Q: What does r2SCAN+U give for CeU4O10 in R-3m?
A: The mean Bader effective charge Q<sub>B</sub> of Ce is 2.30 e, the mean Bader effective charge Q<sub>B</sub> of U is 2.67 e and the mean Bader effective charge Q<sub>B</sub> of O is -1.30 e.

Q: What does r2SCAN+rVV10 give for C<sub>12</sub>H<sub>26</sub>Br<sub>2</sub>N<sub>2</sub>O<sub>2</sub> in P-1?
A: The per-atom electron population of the occupied N(2p) states is 3.5, the band center ε_2p − E<sub>VBM</sub> of occupied N states is -7.43 eV, the per-atom electron population of the occupied Br(4p) states is 5.7 and the band center ε_4p − E<sub>VBM</sub> of occupied Br states is -0.30 eV.

Q: What does r2SCAN+rVV10 give for CaLaCuTe<sub>2</sub>Se in Cmcm?
A: The principal EFG component V<sub>zz</sub> at the Ca site is -1.37 ×10²¹ V/m², the Ca quadrupolar asymmetry parameter η<sub>Q</sub> is 0.73, the Ca NQCC (absolute value) is 1.36 MHz, the highest pure quadrupole resonance frequency of calcium is 0.274 MHz, the principal EFG component V<sub>zz</sub> at the La site is -2.61 ×10²¹ V/m² and the La quadrupolar asymmetry parameter η<sub>Q</sub> is 0.10.

Task: estimate the r²SCAN result for Ba<sub>2</sub>In<sub>7</sub>Si (barium indium silicide) in P-4m2.
Answer: Re ε<sub>r</sub> at 633 nm wavelength -2.6 and imaginary permittivity ε″ at 633 nm 24

Q: What does r2SCAN+U+rVV10 shifted to the HSE06 gap give for Co<sub>5</sub>CrO<sub>12</sub> (cobalt chromium oxide) in P-1?
A: The n(589 nm, E ⊥ ab) is 2.48, the refractive index n at 59° from [100] (λ = 589 nm) is 3.26 and the refractive index for 589 nm light polarised at an angle of 30° to the b-axis is 3.31.

Q: What does r2SCAN+U+rVV10 give for Cr(SO<sub>4</sub>)<sub>2</sub> in C2/m?
A: The computed width of the forbidden gap in the insulating spin sub-band is 3.73 eV.

Task: estimate the r²SCAN result for intermetallic RhGa<sub>5</sub> in Cmcm.
Answer: density of states at the Fermi level 0.36 per eV per atom

Task: estimate the r2SCAN+rVV10 result for CrNbS<sub>5</sub> (chromium niobium sulfide) in P2<sub>1</sub>/m.
Answer: (ρλ)_max (worst transport axis) 349 ×10⁻¹⁶ Ω m² and current spin polarization 4 %

Q: What does r²SCAN give for TaFeCo in Imma?
A: The net spin moment is 1.05 Bohr magnetons per atom.

Q: What does r2SCAN+rVV10 give for CsGaAsH in P3m1?
A: The mean Bader effective charge Q<sub>B</sub> of Cs is 0.75 e, the mean Bader effective charge Q<sub>B</sub> of Ga is 0.76 e, the mean Bader effective charge Q<sub>B</sub> of As is -0.99 e and the mean Bader effective charge Q<sub>B</sub> of H is -0.52 e.

Task: estimate the r²SCAN result for Au<sub>7</sub>Sb (gold antimonide) in C2/m.
Answer: per-atom electron population of the occupied Au(5d) states 9.8, Au 5d-band center vs. E<sub>F</sub> (occupied states) -4.35 eV, per-atom electron population of the occupied Sb(5s) states 1.9, Sb 5s-band center vs. E<sub>F</sub> (occupied states) -9.31 eV, per-atom electron population of the occupied Sb(5p) states 3.4 and Sb 5p-band center vs. E<sub>F</sub> (occupied states) -4.26 eV

Task: estimate the r²SCAN result for CaRh<sub>6</sub>GeAs<sub>3</sub> in P-6m2.
Answer: plasma frequency 2.96 eV, root mean square (RMS) electron velocity on the Fermi surface 3.34 ×10⁵ m/s, resistivity–mean free path product (ρλ) 20.4 ×10⁻¹⁶ Ω m², smallest intraband plasma frequency 2.75 eV, maximum Drude plasma frequency 3.06 eV and product of bulk resistivity and mean free path (ρ<sub>0λ</sub>) along the optimal axis 19.3 ×10⁻¹⁶ Ω m²

Task: estimate the r2SCAN+rVV10 result for C<sub>18</sub>H<sub>14</sub>N<sub>4</sub> in P-1.
Answer: Pugh's ratio B/G 2.32, speed of sound (longitudinal) 4.08 km/s, v<sub>t</sub> 2.14 km/s, Debye-averaged speed of sound 2.39 km/s, Debye temperature θ<sub>D</sub> 336 K and minimum lattice thermal conductivity 1.0 W m⁻¹ K⁻¹

Q: What does r2SCAN+rVV10 give for C<sub>12</sub>H<sub>18</sub>N<sub>6</sub>O in C2/c?
A: The energy above the convex hull is 199 meV/atom, the E<sub>coh</sub> is 4.60 eV/atom and the mass density is 1.36 g/cm3.

Task: estimate the r²SCAN result for Ba<sub>2</sub>AgCuS<sub>2</sub>F<sub>2</sub> in P-4m2.
Answer: in-plane (ab) hole effective mass 0.93 m0

Task: estimate the r²SCAN result for MgNiSi (magnesium nickel silicide) in I4/mmm.
Answer: density of states at the Fermi level 0.50 per eV per atom

Task: estimate the r2SCAN+rVV10 result for InF (indium fluoride) in Pnma.
Answer: volume 18.9 A^3/atom

Q: What does r²SCAN give for intermetallic Ca<sub>5</sub>Pd<sub>2</sub>Au<sub>2</sub> in Cmce?
A: The spectral reflectance R(λ) at 450 nm is 42 %, the spectral reflectance R(λ) at 550 nm is 57 %, the spectral reflectance R(λ) at 633 nm is 62 % and the spectral reflectance R(λ) at 650 nm is 61 %.

Task: estimate the r²SCAN result for Rb<sub>2</sub>BaPu<sub>2</sub>O<sub>7</sub> (rubidium barium plutonium oxide) in I4/mmm.
Answer: magnitude of m<sub>s</sub>(Pu) with SOC 2.49 μ_B and total spin moment M<sub>spin</sub> with spin–orbit coupling (SOC) 0.07 μB per formula unit

Task: estimate the HSE06 result for Ag<sub>2</sub>SiS<sub>3</sub> in P2<sub>1</sub>/c.
Answer: computed smallest direct gap 2.72 eV and computed SOC-corrected band gap 2.51 eV

Task: estimate the r²SCAN result for Y<sub>5</sub>AsSe<sub>4</sub> in Immm.
Answer: Se 4p-band center vs. E<sub>F</sub> (occupied states) -5.26 eV

Q: What does r²SCAN give for intermetallic La<sub>5</sub>Ga<sub>2</sub>Al in I4/mcm?
A: The mean Bader effective charge Q<sub>B</sub> of La is 0.98 e, the mean Bader effective charge Q<sub>B</sub> of Ga is -1.52 e and the mean Bader effective charge Q<sub>B</sub> of Al is -1.84 e.

Task: estimate the r²SCAN result for Sc<sub>7</sub>Fe<sub>2</sub>Se<sub>2</sub> (scandium iron selenide) in Imm2.
Answer: Sc 3d partial density of states at the Fermi level per eV per Sc atom 0.44, Fe 3d partial density of states at the Fermi level per eV per Fe atom 0.24 and Se 4p partial density of states at the Fermi level per eV per Se atom 0.038

Task: estimate the r²SCAN result for KSi (potassium silicide) in I4<sub>1</sub>/acd.
Answer: principal EFG component V<sub>zz</sub> at the Si site -1.22 ×10²¹ V/m² and Si quadrupolar asymmetry parameter η<sub>Q</sub> 0.68

Task: estimate the r2SCAN+rVV10 shifted to the HSE06 gap result for LiPuH<sub>2</sub>Cl<sub>8</sub> in P-1.
Answer: long-wavelength limit of the optical refractive index n<sub>∞</sub> 1.87, ε<sub>∞</sub> 3.51, refractive index at a wavelength of 589 nm 1.97, Δn(λ → ∞) 0.074, birefringence (λ = 589 nm) 0.077 and direct absorption edge (α = 1 μm⁻¹) 2.78 eV

Task: estimate the HSE06 result for Li3Mg2PdO6 in C2/m.
Answer: largest magnitude of the magnetisation integrated over one Pd-centred atomic sphere 0.30 μ_B and largest magnitude of the magnetisation integrated over one O-centred atomic sphere 0.11 μ_B

Task: estimate the r²SCAN result for Y<sub>12</sub>Ni<sub>6</sub>Si (yttrium nickel silicide) in Im-3.
Answer: fractional change in magnetic moment per fractional change in volume 8.51 and bulk modulus B 60.5 GPa

Task: estimate the r2SCAN shifted to the HSE06 gap result for K<sub>2</sub>Th(BO<sub>3</sub>)<sub>2</sub> in R-3m.
Answer: index of refraction at 589 nm for light polarized perpendicular to the c-axis 1.71 and real part of the refractive index for E ∥ c at 589 nm 1.65

Q: What does r²SCAN give for Nb<sub>3</sub>C<sub>2</sub> (niobium carbide) in P-3m1?
A: The avg. Im ε<sub>inter</sub> for λ from 800 to 2500 nm is 44.

Q: What does r2SCAN shifted to the HSE06 gap give for La<sub>3</sub>CuAl<sub>2</sub>O<sub>9</sub> (lanthanum copper aluminum oxide) in P-3m1?
A: The computed absorption threshold measured from the band-gap energy is 0.30 eV, the direct absorption edge (α = 10 μm⁻¹) is 3.03 eV, the direct absorption coefficient at 589 nm is 0.00 per μm and the theoretical maximum power conversion efficiency of a 0.5 μm thick solar cell from direct absorption is 7.2 %.

Task: estimate the r2SCAN+rVV10 shifted to the HSE06 gap result for LiHgPaCl<sub>6</sub> (lithium mercury protactinium chloride) in P-31c.
Answer: index of refraction at 589 nm for light polarized perpendicular to the c-axis 1.93 and real part of the refractive index for E ∥ c at 589 nm 2.11

Q: What does r²SCAN give for intermetallic PdPt<sub>3</sub>Al<sub>4</sub> in R3?
A: The per-atom electron population of the occupied Pd(4d) states is 9.3, the Pd 4d-band center vs. E<sub>F</sub> (occupied states) is -3.76 eV, the per-atom electron population of the occupied Pt(5d) states is 9.1, the Pt 5d-band center vs. E<sub>F</sub> (occupied states) is -4.03 eV, the per-atom electron population of the occupied Al(3p) states is 2.2 and the Al 3p-band center vs. E<sub>F</sub> (occupied states) is -4.44 eV.